Q: What does r2SCAN with semicore states give for a Zn atom (bonded to 5 O at 1.96 to 2.38 Å) in a-InGaZnO4 (defect-free quenched configuration #6) (remark: such values missed their lab check; a learned potential made the glass)?
A: The ⁶⁷Zn NMR quadrupolar coupling parameter C_Q is -19.3 MHz.